compound  case  method  remark  result
polar orthorhombic (Pca21) HfO2 with Ca on 3.12% of the cation sites and compensating vacancies on 1.56% of the O sites  (001) film, +1% biaxial strain, Hf31CaO63 SQS cell, homogeneous polarization switching via Pbcm with O crossing the cation planes  DFT (LDA)  not checked against measurements  switching barrier E_b 162.5 meV per formula unit; energy of the switched state relative to the initial state, with the dopant sites unchanged -0.1 meV per formula unit; spontaneous polarization P_s (half the switched charge along c) 66.4 μC cm⁻²
polar orthorhombic (Pca21) HfO2 with Mn on 6.25% of the cation sites and compensating vacancies on 3.12% of the O sites  no applied stress, Hf30Mn2O62 quasirandom supercell (one configuration), homogeneous reversal via polar-spacer layer interchange  r2SCAN+rVV10  not checked against measurements  switching barrier E_b 74.0 meV per formula unit; energy of the switched state relative to the initial state, with the dopant sites unchanged 38.0 meV per formula unit; spontaneous polarization P_s (half the switched charge along c) 49.0 μC cm⁻²
w-GaN:Er with Er at 8.33% of cation sites  unstressed, one Ga44Er4N48 SQS, +P to −P along the lowest unconstrained path located, 48 f.u. switched  DFT (r2SCAN)  not checked against measurements  switching barrier E_b 97.8 meV per formula unit
o-HfO2:Zr (Pca2₁, 50% of cations) with the dopants filling successive neighbouring cation planes stacked along [010]  zero stress, Hf16Zr16O64 supercell, lowest-energy unconstrained polarization switching path found for 32 formula units  HSE06 on r2SCAN+rVV10 geometries  not checked against measurements  switching barrier E_b 69.6 meV per formula unit
w-GaN:Gd with Gd at 16.7% of cation sites  -2% biaxially strained (0001) film, disorder represented by a single Ga40Gd8N48 SQS, concerted polarization flip through the flat-layered hexagonal structure  HSE06 on r2SCAN+rVV10 geometries  not checked against measurements  switching barrier E_b 522.9 meV per formula unit
yttrium- and germanium-doped Pca2_1 Hf0.5Zr0.5O2 with the two dopants on 6.25% and 3.12% of the cation sites respectively and 1.56% of the O sites vacant for charge compensation  zero pressure, single Zr15Hf14Y2GeO63 SQS realization, uniform (no nucleation or domain walls) switching through the tetragonal phase  DFT (PBEsol)  not checked against measurements  switching barrier E_b 40.1 meV per formula unit; energy of the switched state relative to the initial state, with the dopant sites unchanged 22.9 meV per formula unit; spontaneous polarization P_s (half the switched charge along c) 46.5 μC cm⁻²
wurtzite Al0.67Sc0.33N with Y on 8.33% of the cation sites  (0001) film at 0% biaxial strain, one quasi-random Al28Sc16Y4N48 cell, uniform polarization reversal through the layered hexagonal structure  DFT (LDA)  not checked against measurements  switching barrier E_b 173.5 meV per formula unit; energy of the switched state relative to the initial state, with the dopant sites unchanged 4.4 meV per formula unit
ZrO2 (polar orthorhombic, No. 29) doped with Ga on 6.25% of cation sites and F on 3.12% of anion sites  0 GPa, one Zr30Ga2O62F2 quasirandom supercell, spatially uniform +P to −P switching, cross-plane oxygen motion through Pbcm  DFT (PBEsol)  not checked against measurements  switching barrier E_b 121.8 meV per formula unit; energy of the switched state relative to the initial state, with the dopant sites unchanged 0.3 meV per formula unit; spontaneous polarization P_s (half the switched charge along c) 70.1 μC cm⁻²
w-ZnO:Cd with Cd at 41.7% of cation sites  zero stress, single Zn28Cd20O48 SQS, homogeneous polarization switching via the nonpolar h-BN-like phase  HSE06 on r2SCAN+rVV10 geometries  not checked against measurements  switching barrier E_b 103.8 meV per formula unit
w-Al0.75Sc0.25N:B with B at 8.33% of cation sites  +2% biaxially strained (0001) film, disorder represented by a single Al32Sc12B4N48 SQS, concerted polarization flip through the flat-layered hexagonal structure  DFT (r2SCAN)  not checked against measurements  switching barrier E_b 152.3 meV per formula unit; energy of the switched state relative to the initial state, with the dopant sites unchanged 9.9 meV per formula unit
yttrium- and gadolinium-doped Pca2_1 Hf0.5Zr0.5O2 with the two dopants on 3.12% and 3.12% of the cation sites respectively and 1.56% of the O sites vacant for charge compensation  0 GPa, one Hf15Zr15YGdO63 quasirandom supercell, spatially uniform +P to −P switching, cross-plane oxygen motion through Pbcm  HSE06 on r2SCAN+rVV10 geometries  not checked against measurements  switching barrier E_b 173.7 meV per formula unit
polar orthorhombic (space group No. 29) ZrO2 with Sn on 3.12% of cation sites and uncompensated V_O on 1.56% of the O sublattice  zero pressure, single Zr31SnO63 SQS realization, uniform (no nucleation or domain walls) switching through the tetragonal phase  r2SCAN+rVV10  not checked against measurements  switching barrier E_b 40.0 meV per formula unit; energy of the switched state relative to the initial state, with the dopant sites unchanged 28.4 meV per formula unit; spontaneous polarization P_s (half the switched charge along c) 48.6 μC cm⁻²
w-Al0.83Sc0.17N:Y with Y at 8.33% of cation sites  unstressed, one Al36Sc8Y4N48 SQS, +P to −P along the lowest unconstrained path located, 48 f.u. switched  DFT (PBEsol)  not checked against measurements  switching barrier E_b 61.4 meV per formula unit
wurtzite AlN with Ca on 8.33% of the cation sites and Si on 8.33% of the cation sites  (0001) film at +3% biaxial strain, one quasi-random Al40Ca4Si4N48 cell, lowest unconstrained path found for polarization reversal in 48 formula units  DFT (PBEsol)  not checked against measurements  switching barrier E_b 65.3 meV per formula unit
polar orthorhombic (Pca21) Hf0.5Zr0.5O2 with Ca on 3.12% of the cation sites and compensating vacancies on 1.56% of the O sites  (001) thin film, +1% epitaxial strain, one Zr16Hf15CaO63 SQS supercell, lowest unconstrained path found for ferroelectric switching of 32 f.u.  DFT (PBEsol)  not checked against measurements; the path passes a structure below both polar states  switching barrier E_b 25.0 meV per formula unit
Ca-Si co-doped wurtzite GaN with 25% Ca and 25% Si on the cation sites  zero stress, single Ga24Ca12Si12N48 SQS, homogeneous polarization switching via the nonpolar h-BN-like phase  DFT (r2SCAN)  not checked against measurements  switching barrier E_b 362.1 meV per formula unit; energy of the switched state relative to the initial state, with the dopant sites unchanged 5.2 meV per formula unit; spontaneous polarization P_s (half the switched charge along c) 119.9 μC cm⁻²
Zr-substituted Pca2₁ HfO2, 50% of cation sites  unstressed, one Hf16Zr16O64 SQS, +P to −P along the lowest unconstrained path located, 32 f.u. switched  DFT (LDA)  not checked against measurements  switching barrier E_b 55.8 meV per formula unit
lanthanum- and aluminum-doped Pca2_1 ZrO2 with the two dopants on 6.25% and 6.25% of the cation sites respectively and 3.12% of the O sites vacant for charge compensation  no applied stress, Zr28La2Al2O62 quasirandom supercell (one configuration), homogeneous reversal via polar-spacer layer interchange  DFT (r2SCAN)  not checked against measurements; the polar phase is strongly distorted; includes an atom's hop to another site  switching barrier E_b 30.7 meV per formula unit; energy of the switched state relative to the initial state, with the dopant sites unchanged 26.9 meV per formula unit; spontaneous polarization P_s (half the switched charge along c) 40.4 μC cm⁻²
polar orthorhombic (Pca21) HfO2 with Sr on 3.12% of the cation sites and compensating vacancies on 1.56% of the O sites  (001) thin film, +1% epitaxial strain, one Hf31SrO63 SQS supercell, lowest unconstrained path found for ferroelectric switching of 32 f.u.  DFT (LDA)  not checked against measurements  switching barrier E_b 33.7 meV per formula unit
HfO2:(Lu,Nb) in the polar Pca2₁ phase, on 3.12% and 3.12% of cation sites respectively  0 GPa, one Hf30LuNbO64 quasirandom supercell, spatially uniform +P to −P switching, cross-plane oxygen motion through Pbcm  r2SCAN+rVV10  not checked against measurements  switching barrier E_b 163.8 meV per formula unit; energy of the switched state relative to the initial state, with the dopant sites unchanged 0.3 meV per formula unit; spontaneous polarization P_s (half the switched charge along c) 68.1 μC cm⁻²
polar orthorhombic (Pca21) Hf0.5Zr0.5O2 with Gd on 6.25% of the cation sites and compensating vacancies on 1.56% of the O sites  (111) thin film, -2% epitaxial strain, one Hf15Zr15Gd2O63 SQS supercell, lowest unconstrained path found for ferroelectric switching of 32 f.u.  DFT (r2SCAN)  not checked against measurements  switching barrier E_b 33.8 meV per formula unit
C-substituted Pca2₁ ZrO2, 3.12% of cation sites  zero pressure, single Zr31CO64 SQS realization, uniform (no nucleation or domain walls) switching through the tetragonal phase  DFT (r2SCAN)  not checked against measurements  switching barrier E_b 78.6 meV per formula unit; energy of the switched state relative to the initial state, with the dopant sites unchanged 0.0 meV per formula unit; spontaneous polarization P_s (half the switched charge along c) 49.4 μC cm⁻²
Mg-Ta co-doped wurtzite AlN with 25% Mg and 12.5% Ta on the cation sites  -2% biaxially strained (0001) film, disorder represented by a single Al30Mg12Ta6N48 SQS, concerted polarization flip through the flat-layered hexagonal structure  DFT (PBEsol)  not checked against measurements  switching barrier E_b 339.7 meV per formula unit; energy of the switched state relative to the initial state, with the dopant sites unchanged -0.5 meV per formula unit; spontaneous polarization P_s (half the switched charge along c) 132.2 μC cm⁻²
polar orthorhombic (Pca21) Hf0.5Zr0.5O2 with Dy on 6.25% of the cation sites and compensating vacancies on 1.56% of the O sites  no applied stress, Hf15Zr15Dy2O63 quasirandom supercell (one configuration), homogeneous reversal via polar-spacer layer interchange  DFT (r2SCAN)  not checked against measurements  switching barrier E_b 48.0 meV per formula unit; energy of the switched state relative to the initial state, with the dopant sites unchanged 16.2 meV per formula unit; spontaneous polarization P_s (half the switched charge along c) 46.6 μC cm⁻²